Task: estimate the r2SCAN+D3(BJ) result for monoclinic C<sub>4</sub>H<sub>9</sub>NO<sub>4</sub>Se (space group Pc, No. 7) (external pressure of 1 GPa).
Answer: volume 9.2 Å³/atom

Q: What does PET-OMat-S (machine-learned potential) give for monoclinic Ag<sub>2</sub>BaGeS<sub>3</sub>Se (space group P2<sub>1</sub>, No. 4) (remark: without LO-TO splitting)?
A: The highest zone-center phonon frequency is 364 cm-1.

Q: What does PBEsol+DMFT give for WNb3S4Se2Te2 (space group P3m1)?
A: The largest lasting moment of a d shell in the paramagnet is 0.306 μB, the largest instantaneous moment of a d shell is 1.736 μB and the mass enhancement of the quasiparticles is 1.153.

Task: estimate the DD-RSH-CAM result for cubic FeLiCs<sub>2</sub>Cl<sub>6</sub> (space group Fm-3m, No. 225) (remark: not the ground state).
Answer: theoretical band gap 5.17 eV

Task: estimate the WC result for CaPt2Al (space group P4/mmm) (remark: doubtful).
Answer: mean Fermi velocity 4.564 10⁵ m/s

Task: estimate the mTASK result for trigonal ordered In<sub>0.75</sub>Al<sub>0.25</sub>P<sub>0.5</sub>Sb<sub>0.5</sub> (space group P3m1, No. 156).
Answer: median energy of the optical transitions 4.602 eV

Q: What does DFT-HSE06 give for Sr2CaB6O12 (space group R-3) (on the lattice of Ba2CaB6O12)?
A: The mean distance to the nearest neighbour is 1.523 Å and the mean distance from the Sr site to its 9 nearest neighbours is 2.829 Å.

Q: What does HSE06+D3(BJ) give for monoclinic ReVSe<sub>4</sub> (space group Cm, No. 8) (external pressure of 2 GPa)?
A: The density of states within about 0.2 eV of the Fermi level is 0.176 states/eV per atom.

Q: What does PBEsol+DMFT give for tetragonal Ga<sub>4</sub>FeSc<sub>2</sub>Ge<sub>2</sub> (space group I4/mmm, No. 139)?
A: The largest lasting moment of a d shell in the paramagnet is 0.242 μB, the largest instantaneous moment of a d shell is 1.680 μB and the mass enhancement of the quasiparticles is 1.145.

Q: What does mBJ give for cubic Sr<sub>6</sub>N<sub>2</sub>BiSb (space group Fm-3m, No. 225)?
A: The theoretical smallest direct gap is 0.849 eV.

Task: estimate the SevenNet-0 (machine-learned potential) result for cubic Fe<sub>4</sub>TiMg (space group F-43m, No. 216).
Answer: formation energy -0.19 eV/atom

Q: What does PET-OMAD-S (machine-learned potential) give for an ultrathin sheet of ordered HfS<sub>0.5</sub>Se<sub>1.5</sub>?
A: The formation energy is -1.38 eV/atom.

Task: estimate the BEEF-vdW result for tetragonal TaScN<sub>2</sub>O (space group P4mm, No. 99).
Answer: theoretical band gap 1.45 eV

Task: estimate the DFT-r2SCAN result for rhombohedral ordered Sn<sub>0.6</sub>Ge<sub>0.1</sub>Si<sub>0.3</sub> (space group R3m, No. 160) (+1.5% (0001) biaxial strain).
Answer: strain normal to the (0001) plane -0.673 %

Q: What does PBEsol+D3(BJ) give for orthorhombic ordered In<sub>0.25</sub>Al<sub>0.5</sub>Ga<sub>0.25</sub>P<sub>0.75</sub>Sb<sub>0.25</sub> (space group Ima2, No. 46) (remark: doubtful: it includes the strain energy of another functional's geometry)?
A: The formation energy is -0.23 eV/atom.

Task: estimate the PET-OMAD-S+D3(BJ) (machine-learned potential) result for monoclinic ordered BaSrSn<sub>0.5</sub>Ge<sub>0.5</sub>S<sub>4</sub> (space group Pm, No. 6).
Answer: formation energy -1.60 eV/atom